Calculated properties

* F solute at the Σ5 (210)[001] STGB in bcc W, W-site substitution, solute areal density 1.11 nm⁻²: r2SCAN + Landauer transport (remark: this method missed its lab check on pure metals' clean boundaries; the functionals differ widely on the added resistance; may not be converged) impurity-induced excess boundary resistance (resistance × area) -0.090 fΩ m², AR 1.32 fΩ m², average electron reflection coefficient 53.0 %, Landauer conductance per unit cross-sectional area 0.4009 ×10¹⁵ S/m²